Calculated properties

| formula | symmetry | method | result |
|---|---|---|---|
| Cu2Zn2O3 | C2 | r2SCAN | energy of formation -1.02 eV/atom |
| MnFe2Pd | Pmma | r2SCAN | volume 13.5 Å³/atom |
| KHg4SbTe3 | P-43m | r²SCAN+rVV10 | net moment 0.00 μB/atom |
| Y2ZrGeTe6 | P2 | r²SCAN+rVV10 | density 5.63 g/cm³; energy above competing phases 47 meV/atom; cohesive energy 4.51 eV/atom |